Calculated properties

According to PBEsol+SOC, RuPd<sub>3</sub>Co<sub>2</sub>Si<sub>3</sub> [Amm2, No. 38] has a density of states N(E) averaged over approximately E<sub>F</sub> ± 0.2 eV of 0.844 states/eV per atom, a maximum site-projected spin moment of 0.828 Bohr magnetons and a maximum absolute m<sub>orb</sub> over all atomic sites of 0.051 Bohr magnetons.
At the r2SCAN meta-GGA level, Sn<sub>5</sub>C<sub>2</sub>Si<sub>3</sub> [Imm2, No. 44] shows a density of states N(E) averaged over approximately E<sub>F</sub> ± 0.2 eV of 0.176 states/eV per atom.
At the HSE06 hybrid DFT level, FeRh<sub>4</sub>AuGa<sub>2</sub> [P4/mmm, No. 123] shows a density of states N(E) averaged over approximately E<sub>F</sub> ± 0.2 eV of 0.363 states/eV per atom, a degree of spin polarisation around E<sub>F</sub> of -20.70 % and a maximum site-projected spin moment of 3.639 Bohr magnetons.
According to HSE06 hybrid DFT, Sr<sub>2</sub>Ni<sub>4</sub>CuSb<sub>3</sub> [P-4m2, No. 115] has a density of states N(E) averaged over approximately E<sub>F</sub> ± 0.2 eV of 0.379 states/eV per atom.